Simulation summary

* Fr2HfCl6 [No. 164]: HSEsol average volume per atom 31.4 Å³/atom